First-principles data

CaAgVO4 in Pnma by r²SCAN => vibrational frequency with the highest IR intensity 802 cm^-1, intensity of the strongest infrared line 1298 km/mol, summed IR intensity ΣI_IR 5102 km/mol, highest LO frequency of the IR-active modes 914 cm^-1
Ba2AlH7 in C2/c by r²SCAN => largest phonon frequency in the Brillouin zone 1553 cm^-1, highest Γ-point LO phonon wavenumber 1552 cm^-1, average phonon wavenumber 706 cm^-1, θ_D (from mean phonon frequency) 1354 K, largest phonon band gap 194 cm^-1, phonon zero-point energy E_ZP 131.2 meV/atom
titanium aluminum carbide 312 MAX phase by r²SCAN => root-mean-square displacement of Ti along one axis at 0 K 0.036 Å, root-mean-square displacement of Al along one axis at 0 K 0.056 Å, root-mean-square displacement of C along one axis at 0 K 0.050 Å
Ti3InO in Cmcm by r²SCAN => axial strain ε_a (%) at a volume strain of 1% 0.30, Δb/b (%) per 1% ΔV/V 0.38, percent change in lattice parameter c per 1% change in volume 0.32
Zr3Al in Pm-3m by r²SCAN => root-mean-square displacement of Zr along one axis at 298 K 0.075 Å, root-mean-square displacement of Al along one axis at 298 K 0.080 Å
Ba2CoInO5 in P21, temp. 300 K by r2SCAN+U => lattice thermal conductivity 2.6 W/m·K, monoisotopic lattice thermal conductivity 2.6 W/m·K, lattice thermal conductivity including grain-boundary scattering (100 nm grains) 2.0 W/m·K, phonon thermal diffusivity D_ph 1.2 mm²/s, volumetric heat capacity at constant volume 2.23 MJ/(m³ K), heat-capacity-weighted mean anharmonic linewidth relative to frequency (%) 3.7
SrGe4O9 in P321, hole-type charge carriers by r2SCAN + SOC (remark: The holes are so heavy that they may hop rather than move in bands, which the calculation assumes) => highest power factor normalised by the relaxation time at room temperature 15 ×10¹⁰ W/(m K² s), highest power factor normalised by the relaxation time at 600 K 12 ×10¹⁰ W/(m K² s), highest power factor normalised by the relaxation time at 900 K 11 ×10¹⁰ W/(m K² s)
AgMg3(CO3)4 in C2 by r2SCAN and HSE06 (remark: signs depend on the cell's orientation) => piezoelectric tensor component e34 0.14 C m⁻², piezoelectric tensor component e36 -0.05 C m⁻²